subsurface carbon occupying an interstitial position in Ir(100), 1.7 C atoms/nm², most stable site 2.15 to 4.3 Å deep by rev-vdW-DF2 (remark: the real surface reconstructs, unlike this one) → lowest of the three vibrational frequencies of C (host atoms fixed) 528 cm⁻¹, median of the three carbon vibration frequencies in the rigid-lattice approximation 610 cm⁻¹, frozen-host frequency of the hardest of the three vibrational modes of the carbon atom 611 cm⁻¹
an extra C atom in amorphous TiSi, in one cell, at the most stable site, with nearby atoms Si 1.84, Ti 2.04, Ti 2.09, Ti 2.19, Ti 2.20, Ti 2.32 Å away by DFT (r2SCAN) (remark: a learned potential made the glass) → lowest of the three C vibrational frequencies with host atoms fixed 439 cm⁻¹, C local vibrational mode (LVM) frequency (middle of three, fixed host) 557 cm⁻¹, C vib. freq. (highest of 3, fixed host) 752 cm⁻¹
saddle-point configuration for an inward C hop at the Rh(110) surface, 1.6 C atoms/nm², between its most stable site up to 2.15 Å deep and that 2.15 to 4.3 Å deep by rev-vdW-DF2 → frequency ν of the softer of the two C vibrations perpendicular to the diffusion path, host held fixed 658 cm⁻¹, upper transverse-mode frequency of carbon in the rigid-lattice approximation 844 cm⁻¹
added carbon atom in amorphous Ta36Si14N50, in one cell, at the highest saddle of the easiest endless path, with nearby atoms N 1.37, Ta 2.05, Ta 2.15, Ta 2.43 Å away by DFT (r2SCAN) (remark: a learned potential made the glass; no mode is imaginary here, as the unstable one also moves the host) → lowest of the three C vibrational frequencies with host atoms fixed 302 cm⁻¹, C local vibrational mode (LVM) frequency (middle of three, fixed host) 733 cm⁻¹, C vib. freq. (highest of 3, fixed host) 996 cm⁻¹
the transition state for diffusion of C into the Nb(110) surface, 1.6 C atoms/nm², between its most stable site up to 2.15 Å deep and that 2.15 to 4.3 Å deep by rev-vdW-DF2 → frequency ν of the softer of the two C vibrations perpendicular to the diffusion path, host held fixed 602 cm⁻¹, upper transverse-mode frequency of carbon in the rigid-lattice approximation 635 cm⁻¹
the transition state for diffusion of C into the Co/Si-terminated CoSi(100) surface, 1.3 C atoms/nm², between its most stable site up to 2.15 Å deep and that 2.15 to 4.3 Å deep by rev-vdW-DF2 → frequency ν of the softer of the two C vibrations perpendicular to the diffusion path, host held fixed 470 cm⁻¹, upper transverse-mode frequency of carbon in the rigid-lattice approximation 650 cm⁻¹
saddle-point configuration for an inward C hop at the Pd(100) surface, 1.6 C atoms/nm², between its most stable site up to 2.15 Å deep and that 2.15 to 4.3 Å deep by rev-vdW-DF2 → frequency ν of the softer of the two C vibrations perpendicular to the diffusion path, host held fixed 635 cm⁻¹, upper transverse-mode frequency of carbon in the rigid-lattice approximation 742 cm⁻¹
added carbon atom in amorphous TaN, in one cell, at the most stable site, with nearby atoms Ta 2.15, Ta 2.17, Ta 2.18, Ta 2.20, Ta 2.22, Ta 2.35 Å away by DFT (r2SCAN) (remark: a learned potential made the glass) → lowest of the three C vibrational frequencies with host atoms fixed 576 cm⁻¹, C local vibrational mode (LVM) frequency (middle of three, fixed host) 650 cm⁻¹, C vib. freq. (highest of 3, fixed host) 719 cm⁻¹
transition state for diffusion of C into the stepped Mo(321) surface, 1.8 C atoms/nm², between its most stable site up to 2.15 Å deep and that 2.15 to 4.3 Å deep by rev-vdW-DF2 → frequency ν of the softer of the two C vibrations perpendicular to the diffusion path, host held fixed 641 cm⁻¹, upper transverse-mode frequency of carbon in the rigid-lattice approximation 667 cm⁻¹
atomic C on the Al/Co-terminated CoAl(110) surface, 1.5 C atoms/nm², most stable site by rev-vdW-DF2 → lowest of the three vibrational frequencies of C (host atoms fixed) 368 cm⁻¹, median of the three carbon vibration frequencies in the rigid-lattice approximation 575 cm⁻¹, frozen-host frequency of the hardest of the three vibrational modes of the carbon atom 893 cm⁻¹
subsurface interstitial C under the Co/Si-terminated CoSi2(110) surface, 1.2 C atoms/nm², most stable site 2.15 to 4.3 Å deep by rev-vdW-DF2 (remark: metastable, as a structure with a displaced host atom lies lower) → lowest of the three vibrational frequencies of C (host atoms fixed) 311 cm⁻¹, median of the three carbon vibration frequencies in the rigid-lattice approximation 692 cm⁻¹, frozen-host frequency of the hardest of the three vibrational modes of the carbon atom 888 cm⁻¹